Computed values

1. a-In-Ga-O (cation ratio In:Ga = 1:2), O atom (bonded to 1 In and 3 Ga; to 1 In and 2 Ga without the defect; 2.99 Å from the defect) at an O vacancy holding two H (charge 0; as two H on metals; the missing O was bonded to 3 Ga; nearest metals Ga at 1.9 Å, Ga at 2.3 Å, Ga at 2.4 Å, Ga at 2.9 Å and Ga at 3.0 Å): DFT (r2SCAN) (remark: such values missed their lab check; a learned potential made the glass) quadrupole coupling C_Q of ¹⁷O 3.44 MHz, field-gradient asymmetry η 0.21
2. HfO2 [Pca21], Sr on Hf's site next to Sr on Hf's site, charge -1, spin 1/2, about C1 symmetry, nucleus: O with 1 O at 1.46 Å, 2 Hf at 2.08 to 2.56 Å and 2 Sr at 2.38 to 2.51 Å, part of the defect, 3.41 Å from the atom with the most spin: DD-PBE0 on HSE06 geometries (remark: the electron may be partly the host's own) isotropic ¹⁷O hyperfine coupling a 0.11 MHz, axial ¹⁷O hyperfine coupling b (A∥ = a + 2b) -0.18 MHz, quadrupole coupling eQVzz/h of ¹⁷O -19.2 MHz, net spin on the atom (in its Voronoi cell) 0.000 electrons
3. alpha-quartz SiO2 [P3221], C–Mg defect pair (C_{Si}–Mg_{Si}), minimum-energy configuration at every charge state: DFT (r2SCAN) (remark: not checked against measurements) transition level above valence band (-1/-2) 2.47 eV, pressure coefficient of the transition level's height above the valence band (-1/-2) -111 meV/GPa, pressure coefficient of the transition level's depth below the conduction band (-1/-2) 204 meV/GPa
4. amorphous phase of In-Ga-Zn-O with 2:3:1 cation stoichiometry, O atom (neighbours Ga at 1.85 Å (which has 4 O), Zn at 2.04 Å (5 O), In at 2.10 Å (5 O)), sample from quench run 2, no defects, structurally rearranged to lower energy, line broadening of 1 eV, absolute energy scale set by the measured peak of ZnO: r2SCAN with a full core hole (remark: not checked against measurements; a learned potential made the glass) peak cross-section of the O K-edge absorption (1st of 3 peaks) 0.86 Mb, peak cross-section of the O K-edge absorption (2nd of 3 peaks) 0.74 Mb, peak cross-section of the O K-edge absorption (3rd of 3 peaks) 0.41 Mb
5. amorphous Ga-Zn oxide (Ga:Zn = 1:5), O atom (bonded to 4 Zn; 3.28 Å from the defect) at an O vacancy holding one H (charge +1; as H on metal; the missing O was bonded to 1 Ga and 2 Zn; nearest metals Ga at 1.8 Å, Zn at 1.9 Å, Zn at 2.4 Å, Zn at 3.3 Å and Zn at 3.6 Å): HSE06 on r2SCAN geometries (remark: such values missed their lab check; a learned potential made the glass) quadrupole coupling C_Q of ¹⁷O 2.64 MHz
6. HNMe2 adsorbed on AlN(10-10), with one NH2 on each top Al and one H on each top N, 1.08 intact molecules per nm²: r2SCAN+rVV10 deformation energy of the surface 0.06 eV, deformation energy of the adsorbate 0.01 eV, interaction energy of the deformed adsorbate and surface -0.58 eV, nonlocal dispersion term of the adsorption energy -0.22 eV
7. O vacancy in amorphous In2O3 (in cells of 150 atoms), mean across sites: HSE06 (relaxed in HSE06) (remark: a learned potential made the glass; probably too shallow; leaves out levels buried in the valence band, so may be too shallow; some of its traps are shallow in r2SCAN, and may ionise in a larger cell) filled Kohn-Sham defect level relative to the conduction band minimum (charge 0) -0.79 eV
8. gas-phase protolysis WHCp2(OH) + H2O → WCp2(OH)2 + H2: PBE0-D3(BJ)//ωB97X-D3(BJ) (remark: the same calculation in ωB97M-V missed its lab check on transition metals' reaction enthalpies) reaction enthalpy at 298 K 11.5 kJ/mol